Task: estimate the DD-PBE0 result for H interstitial in 2:1:2 (In:Ga:Zn) amorphous In-Ga-Zn oxide (model 4 (161 atoms/cell)) (remark: a learned potential made the glass; not checked against measurements; corrected for the glass's own relaxation).
Answer: E_CBM − ε(+1/-1) for the lowest-energy site at each q (hydride only at q = -1) -0.81 eV and E_C − ε(+1/-1) with each charge state at its lowest-energy site -0.42 eV

Task: estimate the r2SCAN ΔSCF on r2SCAN+rVV10 geometries result for a surface Ga atom (bonded to 5 O; 2.1 Å below the adsorbate-free surface's top heavy atom) beside intact adsorbed InCl3 on am-InGaZnO4 with a surface OH concentration of 6.9 per nm² (at a coverage of 0.86/nm²) (remark: its lab check passed, but had no case like this; one small patch, and a learned potential made the glass; the surface is metastable, as it has a lower form; partly dissociated, with a bond stretched by over 18%; its calibration, in a metal, may not carry over; a bond of the surface opens).
Answer: Ga 2p3/2 core-level binding energy (CLBE, from the surface's pre-adsorption vacuum level, aligned to one measured peak) 1121.86 eV

Q: What does r2SCAN+rVV10 give for BCl3 adsorbed on hydroxylated wurtzite ZnO(10-10), with 3.0 terminal OH, 3.0 bridging OH and 3.0 H2O per nm² (molecular adsorbate, areal density 0.75 nm⁻²) (remark: at best metastable, as a reacted form is lower in r2SCAN+rVV10; a bond of the surface opens)?
A: The shortest bond length between an B atom of the adsorbate and an O atom of the surface is 1.42 angstrom, the shortest donor-H-to-acceptor distance in O-H···Cl hydrogen bonds from the surface is 2.24 angstrom and the largest B-Cl bond length change upon adsorption is 0.190 angstrom.

Task: estimate the r2SCAN+rVV10 result for the reaction Zr* + 4 F* + 4 SiH4(g) → Zr vacancy + ZrH4(g) + 4 SiH3F(g) at a top Zr atom (originally bonded to 6 F) on β-ZrF4(100) (1.54 nm² cell) (remark: this method missed its lab check on which materials etch).
Answer: overall energy of reaction per atom etched 8.51 eV

Q: What does RPA@PBEsol//r2SCAN+rVV10 give for TiCl4 on an amorphous HfO2 film surface with [OH] = 6.7 nm⁻² (molecular adsorbate, areal density 0.84 nm⁻²) (remark: not checked against measurements; one small patch, and a learned potential made the glass; a bond of the surface opens)?
A: The energy of adsorption, negative when adsorption is favorable is -2.07 eV.

Task: estimate the r2SCAN+rVV10 result for the reaction [C4H9S]* + Mo(cht)(CO)3 → [C4H9S]Mo(cht)(CO)2* + CO (Mo(cht)(CO)3 = tricarbonyl(cycloheptatriene)molybdenum) at a full inhibitor layer of butanethiol (bound by BuSH → C4H9S* + ½ H2; 5.6 per nm²) on bare TiN(100) (1.78 nm² cell) (remark: not checked against measurements; from a constrained structure, not a true saddle; its electronic state is in doubt; the reference layer relaxed to a lower form).
Answer: transition-state energy relative to the adsorbed state 5.22 eV

Q: What does rev-vdW-DF2//r2SCAN+rVV10 give for H2O adsorbed on bare tetragonal SrTiO3(001), SrO-ended (coverage 0.83 per nm², reacted: split into OH (on Sr) and H (on O), 1 O-H bond opened) (remark: the real surface's reconstruction is left out; other products may be lower)?
A: The ΔE_ads, reactive, from the gas phase (exothermic < 0) is -1.36 eV.

Task: estimate the LDA result for Zr-doped SrTiO3 perovskite (1 Zr replacing Ti per 4 f.u.) (P4 phase, (001) film, biaxial strain of -3%, a ≤ b in pseudocubic notation) (remark: not checked against measurements; for one orientation of the dopants; omits the quantum motion that keeps real SrTiO3 non-polar; includes local shifts around the defects).
Answer: average a-axis polar displacement of titanium atoms 0.000 angstrom, average b-axis polar displacement of titanium atoms 0.000 angstrom and mean polar off-centring of titanium along the c axis 0.111 angstrom